First-principles data

La/F co-substituted polar orthorhombic Hf₀.₅Zr₀.₅O₂, La at 6.25% of the cation sublattice and F at 3.12% of the anion sublattice, fully relaxed, one Hf₁₅Zr₁₅La₂O₆₂F₂ SQS, uniform switching through the tetragonal P4_2/nmc structure | HSE06 on r²SCAN+rVV10 geometries | calculated band gap (at the transition state) 5.83 eV
w-GaN:Y with Y at 16.7% of cation sites, (0001) film with εxx = εyy = 0% in the film plane, one Ga₄₀Y₈N₄₈ SQS supercell, all dipoles reversed together via the layered hexagonal structure | HSE06 on r²SCAN+rVV10 geometries | calculated band gap (at the transition state) 2.87 eV